a collision-limit estimate on ωB97M(2)//PBE0-D3(BJ) with Lindemann falloff gives the gas-phase reaction Ru(acac)2(CO)2 → Ru(acac)2(CO) + CO (acac: acetylacetonate) (remark: not checked against measurements) a common logarithm of an upper bound to k in s⁻¹ at 300 °C, N<sub>2</sub> bath gas at 100 Pa of 2.2.
ωB97M-V/SMD//B3LYP-D4 gives the neutral aqueous hydrolysis of Si(SiH<sub>3</sub>)<sub>2</sub>F-H (a molecular model of silicon) at the Si–H bond (extra explicit H2O: 3, medium: pure water, mechanism: associative) (remark: this method missed its lab check) a G<sub>rel</sub> of the reactant complex (RC) at 25 °C, with the infinitely separated reactants set to zero of 16.0 kJ/mol, a G(adduct intermediate) − G(separated reactants) at 25 °C of 68.5 kJ/mol, a free energy of the second transition state (Si–H bond breaking and hydrogen transfer) with respect to the isolated reactants at 25 °C of 75.8 kJ/mol and a Gibbs free energy change from the separated reactants to the product complex at 25 °C of -63.1 kJ/mol.
r2SCAN gives substitutional Al in cubic Mo (molybdenum) [Im-3m] an Ω<sub>rel</sub> (supercell size: 216 sites) of -1.4 Å³, a nearest defect atom–Mo distance of 2.76 angstrom and a net atomic charge of the Al defect atom from Bader analysis of 1.03 e.
r2SCAN on r2SCAN+rVV10 geometries gives a freestanding (110)-oriented monoclinic ZrO<sub>2</sub> (P21/c) thin film with a thickness of 8 cation layers (substitutional NH on O sites, 3 per side per 39 Å² cell) (remark: not checked against measurements; sensitive to the arrangement of H) an absolute value of the vacuum-level discontinuity across the film of 0.00 eV.
RPBE on rescaled r2SCAN geometries predicts that a pair of oxygen interstitials in cubic Rh (rhodium) [Fm-3m] (108-atom host supercell) (remark: not checked against measurements; the interaction reaches far, so further shells and periodic images may matter; only an order of magnitude, with no vibrational entropy) has a log10 of the equilibrium association constant K = [XY]/([X][Y]) in dilute solution at 100 °C (pair and free-solute concentrations per host atom) of 4.0 and a log10 of the equilibrium association constant K = [XY]/([X][Y]) in dilute solution at 400 °C (pair and free-solute concentrations per host atom) of 2.3.
RPBE on rescaled rev-vdW-DF2 geometries gives Ti in place of one Si atom 0.5 Å below the Si-terminated tetragonal MoSi2(112) surface (Ti relaxes off the site) (remark: the same calculation in rev-vdW-DF2 missed its lab check on pure metals) a substitutional formation energy E<sub>form</sub> (Ti supplied by solid titanium, Si removed to solid silicon) of 0.12 eV and an E<sub>segr</sub> from a like site at 4.4 Å depth to this site (negative if exothermic) of -0.50 eV.
a mean-field microkinetic model on RPBE//rev-vdW-DF2 (worse than guessing on published processes) predicts that thermal ALD of IrSi on Si-terminated IrSi(011) (axes b < a < c) from IrCp(CO)2, then SiH2I2 (doses: 10 Pa for 2 s then 100 Pa for 10 s, with 5 s purges) (remark: this model missed its lab check; growth from the precursor alone may be false; the precursor already loosens a ligand as it lands; the model has no sink for the precursor's carbon, so any that stays limits growth; some by-products' volatility is assumed; no growth of IrSi, with solid SiC favoured; that may be false, as this functional puts deposition too far uphill; not yet steady) has a net Ir gain per ALD cycle at a substrate temperature of 300 °C of 0.00 atoms/nm² and a net Si gain per ALD cycle at a substrate temperature of 300 °C of 0.00 atoms/nm².
rev-vdW-DF2//r2SCAN+rVV10 predicts that the reaction Hf* + 4 Cl* + C2H6(g) → Hf vacancy + HfCl3(C2H5)(g) + HCl(g) at a top Hf atom (originally bonded to 4 O and 3 Cl) on surface-chlorinated monoclinic HfO<sub>2</sub>(-111) (Cl coverage: 9.2 atoms/nm²) (in-plane supercell area: 1.31 nm2) (remark: r2SCAN+rVV10 missed its lab check on which materials etch; includes the strain of a crowded layer; may include a rearrangement of the surface) has an overall reaction energy, normalised to the number of atoms removed of 2.85 eV.
PBE0-D3(BJ)/SMD//B3LYP-D4 predicts that the aqueous cleavage of the Si-B bond of SiH2(OH)-BH3⁻ (a cluster model of boron-doped silicon) by OH⁻ (direct reaction in 1 M etchant without forming an adduct, 3 extra explicit solvent waters) (remark: this method missed its lab check; the change with temperature is unreliable; continuum solvation is poor at so high a charge) has a log10 of the per-bond transition state theory rate in s⁻¹ at 80 °C in 1 M etchant of -11.0.
LAK ΔSCF on r2SCAN geometries gives a Ga atom (with a share of the trapped electrons; neighbours O at 1.83, 1.93 and 2.04 Å; nearest metal In at 2.81 Å; 1.52 Å from the defect) at an O vacancy (charge 0; the missing O was bonded to 1 In and 2 Ga; nearest metals Ga at 1.5 Å, In at 1.9 Å, Ga at 2.7 Å, Zn at 3.2 Å and Zn at 3.3 Å) in low-density a-InGaZnO<sub>4</sub> model with ρ = 4.75 g·cm⁻³ (remark: not checked against measurements; a learned potential made the glass) a XPS chemical shift ΔE<sub>b</sub> of the Ga 2p level relative to its mean in the defect-free film of -0.52 eV.
scalar-relativistic PBE0 gives an isolated pair of neutral V and Au atoms (lowest electronic state found, relative to the separate atoms) (remark: not checked against measurements) a pair potential V(r) at r = 1.3 Å of 39.07 eV, a pair potential V(r) at r = 1.4 Å of 24.86 eV, a pair potential V(r) at r = 1.5 Å of 15.61 eV, a pair potential V(r) at r = 1.6 Å of 9.381 eV, a pair potential V(r) at r = 1.8 Å of 2.473 eV and a pair potential V(r) at r = 2 Å of -0.593 eV.
B3LYP-D4/C-PCM predicts that the first transition state in the aqueous cleavage of the Ge-Ge bond of Ge(GeH3)(OH)2-GeH3 (a cluster model of germanium) by water (helped by H3PO4) (3 further explicit waters, etchant at 1 mol/L, direct path with no adduct; at this point: Ge-O forms, Ge-Ge breaks and H transfer) has a Ge–Ge distance to the leaving group of 3.361 angstrom, a magnitude of the unstable-mode frequency of 80 cm-1, a forming Ge–O bond distance of 1.836 angstrom and a ∠(incoming group···central atom–leaving group) of 168 degrees.